First-principles data

Task: estimate the r2SCAN+U result for CuVO3 (R3c).
Answer: energy of formation -1.7 eV per atom

Q: What does r2SCAN meta-GGA give for SnSi23O48 (Cmmm)?
A: The energy of formation is -2.8 eV per atom.

Q: What does r2SCAN meta-GGA give for Mn3FeCo4Sb2 (R-3m)?
A: The energy of formation is -0.1 eV per atom.

Task: estimate the r2SCAN meta-GGA result for Li2PbMgSn2O8 (P43212).
Answer: energy of formation -1.9 eV per atom

Task: estimate the r2SCAN meta-GGA result for Ba2AcZr3AsO8 (P4/nmm).
Answer: energy of formation -3.3 eV per atom

Q: What does r2SCAN meta-GGA give for Ga2Al2C (R-3m)?
A: The energy of formation is 0.0 eV per atom.

Task: estimate the r2SCAN meta-GGA result for Ti5CN3 (P1).
Answer: energy of formation -1.6 eV per atom

Q: What does DFT (PBEsol) give for NaReN2F (P4/mmm)?
A: The energy of formation is -0.6 eV per atom.

Task: estimate the HSEsol result for Mg31GeTe24S8 (Cmm2).
Answer: energy of formation -1.1 eV per atom

Task: estimate the r2SCAN meta-GGA result for ordered In1.5Ga0.5O3 (Pna21).
Answer: energy of formation -1.9 eV per atom

Task: estimate the r2SCAN meta-GGA result for TiMo5HTe8 (P31).
Answer: energy of formation -0.4 eV per atom

Task: estimate the r2SCAN meta-GGA result for LaRhGeO5 (Pbam).
Answer: energy of formation -2.2 eV per atom

Q: What does r2SCAN meta-GGA give for TiGa2Ge (I4/mmm)?
A: The energy of formation is -0.3 eV per atom.

Task: estimate the r2SCAN meta-GGA result for NaCaSnSbO6 (R-3).
Answer: energy of formation -2.1 eV per atom

Q: What does r2SCAN+rVV10 give for LuTe3 (lutetium tritelluride) (P-1)?
A: The energy of formation is -0.9 eV per atom.

Q: What does r2SCAN+U give for beta-FeB4O7?
A: The energy of formation is -2.5 eV per atom.